Computed values

crystal	space group	case	functional	remark	heat of formation [eV per atom]
intermetallic Ca2AgPd3Al4	P-4m2, tetragonal	-	revTPSS	doubtful: it includes the strain energy of another functional's geometry	-0.56
C1 Hf1 N2 Nb3	Imm2, orthorhombic	-	PET-OMAD-S (machine-learned potential)	-	-1.15
Cd1 Cu2 Ge1 S3 Se1	Cm, monoclinic	-	BLYP	doubtful: it includes the strain energy of another functional's geometry	-0.38
Pb2SnHgTe4	R-3m	-	DFT-HSE06	doubtful: it includes the strain energy of another functional's geometry	-0.30
YOs2Ge2 (yttrium osmium germanide)	I4/mmm, tetragonal	-	DFT (LDA)	-	-0.41
intermetallic HfNi2Zn	P4/mmm, tetragonal	-	DFT-r2SCAN	-	-0.33
Cd3 Hg1 Se1 Te3	P3m1, trigonal	-	PET-OMat-S (machine-learned potential)	-	-0.41
Br1 Ga1 S1	Amm2, orthorhombic	-	r²SCAN+D3(BJ)	-	-0.81
intermetallic Co2PdPtNi5	P-1, triclinic	ordered P-1 structure with 0% unlike-atom pairs	DFT-HSE06	doubtful: it includes the strain energy of another functional's geometry	-0.21
Hf4MoSi3C8	P3m1	-	mBEEF	-	-0.06
Zr3CrAl3Si2 (zirconium chromium aluminum silicide)	P-62m, hexagonal	-	DFT-r2SCAN	-	-0.56
HfMnIrSn	F-43m	-	RPA@r²SCAN	-	-0.49
Ca2HfO4 (calcium hafnium oxide)	I4/mmm, tetragonal	-	SevenNet-l3i5 (machine-learned potential)	-	-3.15
Sc4PtAg3	P4/mmm	-	MS-B86bl	-	-0.59
As1 Ba1 O6 V1	P312, trigonal	-	DFT-HSE06	-	-2.22
Ca2AgAuAs2 (calcium silver gold arsenide)	Amm2, orthorhombic	-	PET-OMAD-S (machine-learned potential)	-	-0.81
Sc6AlGaN8 (scandium aluminum gallium nitride)	C2, monoclinic	-	PET-OMAD-S (machine-learned potential)	-	-1.71
intermetallic Mg3Pd4Sn2	P-3m1, trigonal	-	revTPSS	doubtful: it includes the strain energy of another functional's geometry	-0.64
intermetallic InSnCu2	P-3m1, trigonal	ordered P-3m1 structure with 25% unlike-atom pairs	PET-OMat-S (machine-learned potential)	-	0.01
Pt1 S2 Se2 Ta1	Pm, monoclinic	-	OFR2	doubtful: it includes the strain energy of another functional's geometry	-0.64
intermetallic Co4NiAg3	R-3m, rhombohedral	-	AM05	doubtful: it includes the strain energy of another functional's geometry	0.43
C3H5NSe2	P-1, triclinic	-	DFT (LDA)	-	-0.10
RbTlSc2S4 (rubidium thallium scandium sulfide)	P-6m2, hexagonal	-	TM	-	-1.67
Na2 Pb1 Se4 Si1	I-42m, tetragonal	-	DFT-r2SCAN	-	-0.83